Task: estimate the HSE06 ΔSCF on r2SCAN+rVV10 geometries result for a surface N atom (bonded to 2 H and Si, and to Hf of the adsorbate; donating an H bond to N; level with the adsorbate-free surface's top heavy atom) beside the adsorbed product of the step N-H* + Hf(NMe2)4 → N-Hf(NMe2)3* + HNMe2 on β-Si3N4 (10-10) with surface densities of 4.5 nm⁻² for NH2 and 4.5 nm⁻² for NH (adsorbed at an areal density of 0.76/nm²) (remark: its lab check passed, but had no case like this; the product may have lower forms).
Answer: N 1s BE (vs. E_vac of the adsorbate-free surface, one-point calibration to experiment) 402.69 eV and N 1s relative binding energy (substrate line set to zero) 1.29 eV

Q: What does r2SCAN ΔSCF on r2SCAN+rVV10 geometries give for a C atom (in CF; bonded to F, and to O and Ga of the surface) of reacted CF2 (split into CF (on Ga and O) and F (on Ga and Zn)) on pristine am-InGaZnO4 surface (adsorbed at an areal density of 0.86/nm²) (remark: its lab check passed, but had no case like this; one small patch, and a learned potential made the glass; other products may be lower; less sure, as electrons probably drifted into a level that the hole pulls down)?
A: The C 1s BE (vs. E_vac of the adsorbate-free surface, one-point calibration to experiment) is 295.04 eV.